Simulation summary

Crystal & System & Method & Remark & Result \\
\hline
diamond cubic Si & F–C complex (F_i–C_i), charge 0, Cs symmetry, local vibrational mode: the 2nd highest of 3 & PBEsol at r2SCAN's lattice & - & harmonic wavenumber (64-site cell, one k-point) 841 cm-1 \\
hydroxylated α-cristobalite SiO2(101) (single silanols, 4.9 OH/nm²) & band of the antisymmetric C-H stretch of CH3 bonded to C (2 modes per cell) at the reacting site after the step O-H* + Si(nPr)Cl3 → O-Si(nPr)Cl2* + HCl, 1.6 nm² cell & rev-vdW-DF2 & such values missed their lab check in r2SCAN+rVV10; the product may have lower forms & harmonic wavenumber (intensity-weighted mean) 3008 cm-1 \\